Compound	System	Method	Remark	Dopant or impurity segregation energy, bulk Si substitutional site as zero (negative if trapped) [eV]
As substituting for Si at the Σ3 (112)[1-10] symmetric tilt grain boundary in diamond-cubic Si	substituting for Si 2.2 Å from the boundary plane, charge state +1, 1 solute per 1.45 nm²	r²SCAN	not checked against measurements; no finite-size charge correction	-0.12